When tetragonal magnesium nickel chromium oxide (Mg14NiCrO16) (space group P4/mmm, no. 123) is calculated with r²SCAN+U, the Ni 3d orbital occupancy per atom is 8.4, the mean energy of the filled nickel 3d states measured from the Fermi level is -4.50 eV, the Cr 3d orbital occupancy per atom is 4.4, the mean energy of the filled chromium 3d states measured from the Fermi level is -4.47 eV, the O 2p orbital occupancy per atom is 5.5 and the mean energy of the filled oxygen 2p states measured from the Fermi level is -6.50 eV.
When hexagonal yttrium gold silicide (Y2Au6Si3) (space group P-62m, no. 189) is calculated with DFT (r2SCAN), the Y 4d orbital occupancy per atom is 2.1, the mean energy of the filled yttrium 4d states measured from the Fermi level is -3.06 eV, the Au 5d orbital occupancy per atom is 9.6, the mean energy of the filled gold 5d states measured from the Fermi level is -5.43 eV, the Si 3p orbital occupancy per atom is 3.2 and the mean energy of the filled silicon 3p states measured from the Fermi level is -4.13 eV.
We ran r²SCAN+rVV10 on triclinic C6H5ClN2O2 (space group P-1, no. 2) and found that its C 2p orbital occupancy per atom is 2.6, its band center ε_2p − E_VBM of occupied C states is -5.15 eV, its H 1s orbital occupancy per atom is 0.6, its band center ε_1s − E_VBM of occupied H states is -6.66 eV, its O 2p orbital occupancy per atom is 4.4 and its band center ε_2p − E_VBM of occupied O states is -3.71 eV.
We ran DFT (r2SCAN) on ZnGa2TeO6 (space group C2/c) and found that its Te 5s orbital occupancy per atom is 1.5, its band center ε_5s − E_VBM of occupied Te states is -8.48 eV, its Te 5p orbital occupancy per atom is 1.8, its band center ε_5p − E_VBM of occupied Te states is -4.85 eV, its O 2p orbital occupancy per atom is 5.0 and its band center ε_2p − E_VBM of occupied O states is -3.09 eV.
We ran DFT (r2SCAN) on rhombohedral In2(CN2)3 (space group R-3c, no. 167) and found that its N 2p orbital occupancy per atom is 3.9 and its band center ε_2p − E_VBM of occupied N states is -3.38 eV.
We ran r²SCAN+rVV10 on CsLiTe2 (space group I-42d) and found that its Cs 5p orbital occupancy per atom is 6.0, its mean energy of the filled cesium 5p states measured from the Fermi level is -8.71 eV, its Te 5s orbital occupancy per atom is 1.8, its mean energy of the filled tellurium 5s states measured from the Fermi level is -10.60 eV, its Te 5p orbital occupancy per atom is 4.7 and its mean energy of the filled tellurium 5p states measured from the Fermi level is -1.95 eV.
We ran r²SCAN+U+rVV10 on C4H14N2O10Te2V2 (space group P21/c) and found that its C 2p orbital occupancy per atom is 3.0, its band center ε_2p − E_VBM of occupied C states is -4.34 eV, its O 2p orbital occupancy per atom is 4.9, its band center ε_2p − E_VBM of occupied O states is -2.25 eV, its Te 5s orbital occupancy per atom is 1.4 and its band center ε_5s − E_VBM of occupied Te states is -7.86 eV.
When rhombohedral CuHPO4 (space group R-3, no. 148) is calculated with r²SCAN+U, the Cu 3d orbital occupancy per atom is 9.2, the band center ε_3d − E_VBM of occupied Cu states is -3.03 eV, the H 1s orbital occupancy per atom is 0.4, the band center ε_1s − E_VBM of occupied H states is -7.48 eV, the P 3p orbital occupancy per atom is 1.1 and the band center ε_3p − E_VBM of occupied P states is -5.41 eV.
We ran DFT (r2SCAN) on trigonal lead magnesium zinc fluoride (PbMgZnF6) (space group P-31c, no. 163) and found that its Pb 6s orbital occupancy per atom is 1.9, its band center ε_6s − E_VBM of occupied Pb states is -4.40 eV, its Pb 6p orbital occupancy per atom is 0.6, its band center ε_6p − E_VBM of occupied Pb states is -3.59 eV, its Zn 3d orbital occupancy per atom is 10 and its band center ε_3d − E_VBM of occupied Zn states is -3.34 eV.
We ran r²SCAN+rVV10 on CeYbSe3 (space group Cmcm) and found that its Ce 5d orbital occupancy per atom is 1.9, its Ce 4f orbital occupancy per atom is 1.1, its mean energy of the filled cerium 4f states measured from the Fermi level is -0.48 eV, its Yb 5d orbital occupancy per atom is 1.9, its Yb 4f orbital occupancy per atom is 13.4 and its mean energy of the filled ytterbium 4f states measured from the Fermi level is -1.20 eV.
We ran DFT (r2SCAN) on hexagonal Y-Hf-Pt-Ga compound YHfPt4Ga2 (space group P-6m2, no. 187) and found that its Y 4d orbital occupancy per atom is 2.0, its mean energy of the filled yttrium 4d states measured from the Fermi level is -2.83 eV, its Hf 5d orbital occupancy per atom is 2.8, its mean energy of the filled hafnium 5d states measured from the Fermi level is -3.14 eV, its Pt 5d orbital occupancy per atom is 8.9 and its mean energy of the filled platinum 5d states measured from the Fermi level is -3.71 eV.
When monoclinic Tl2HfCl2F4 (space group C2/m, no. 12) is calculated with r²SCAN+rVV10, the Tl 6s orbital occupancy per atom is 1.9, the band center ε_6s − E_VBM of occupied Tl states is -2.26 eV, the Tl 6p orbital occupancy per atom is 0.5, the band center ε_6p − E_VBM of occupied Tl states is -2.97 eV, the Hf 5d orbital occupancy per atom is 1.6 and the band center ε_5d − E_VBM of occupied Hf states is -3.87 eV.